| Compound | Symmetry | Method | Average electron effective mass [m₀] |
|---|---|---|---|
| LiAgTiF₆ | P3̄1c, trigonal | DFT-r2SCAN | 21.00 |
| SrPtTeO₆ | P312, trigonal | DFT-r2SCAN | 2.90 |
| Ag₅BiS₄ | Immm, orthorhombic | DFT-r2SCAN | 0.34 |
| Mg₂HfSnN₄ | P2/m, monoclinic | DFT-r2SCAN | 0.43 |